{"compound": "hydroxylated (101) surface of α-cristobalite SiO2, 4.9 OH nm⁻², all single silanols", "system": "reaction O-Mg(C5H5)* + O3 → O-Mg(C5H5O3)* (oxidant's insertion; following O-H* + MgCp2 → O-Mg(C5H5)* + CpH; the grafted Mg is bonded to one O and one OH of the surface), 1.63 nm² cell", "method": "rev-vdW-DF2//r2SCAN+rVV10", "remark": "not checked against measurements", "adsorption energy before reaction, E(adsorbed) − E(separated) [eV]": -0.27, "product energy referenced to the separated reactants, at the energetically preferred site found [eV]": -1.35}
{"compound": "WO3 in the amorphous state", "system": "reaction W-O + HCl → W-Cl + H-O of one molecule with one W-O bond, at one 1.7 Å bond picked for a low transition state, with the attacked W bonded to 5 O, and the leaving O to 1 W", "method": "PBE0-D3(BJ) on r2SCAN+rVV10 geometries", "remark": "the same calculation in r2SCAN+rVV10 missed its lab check on reaction energies; a learned potential made the glass; other bonds change too; its cells are open ones, with large voids; the search is unsure in glasses with a metal; the attacked bond doesn't fully break", "E(product) − E(empty glass) − E(free molecule) [eV]": -0.78}
{"compound": "amorphous multicomponent oxide with In, Ga and Zn cations in a mole ratio of 2:3:1", "system": "In atom (bonded to 5 O; 3.46 Å from the defect) at an O vacancy holding one H (charge +1; as H on metal; the missing O was bonded to 1 In, 2 Ga and 1 Zn; nearest metals Ga at 1.8 Å, Zn at 2.2 Å, In at 2.4 Å, Ga at 3.1 Å and Zn at 3.5 Å)", "method": "LAK on r2SCAN geometries", "remark": "such values missed their lab check, which had only other elements; a learned potential made the glass; includes a lasting rearrangement of the glass; the sign means little, as η is near 1", "¹¹⁵In NMR quadrupolar coupling parameter C_Q [MHz]": -119}
{"compound": "hydroxylated (-111)-oriented monoclinic HfO2 surface with 2.3 × 10¹⁴ terminal and 2.3 × 10¹⁴ bridging OH per cm²", "system": "band of the Hf-O stretch of OH bonded to Hf (mixed with the torsion of OH bonded to Hf; one mode per cell) at the reacting site before the step O-H* + GaEt3 → O-GaEt2* + C2H6, 1.3 nm² cell", "method": "r2SCAN+rVV10", "bond length averaged over the stretching bonds [Å]": 2.037, "axial component of the bond's Cartesian interatomic force constant [eV/Å²]": 12.6, "fraction of the band's vibrational character from the assigned motion [%]": 75}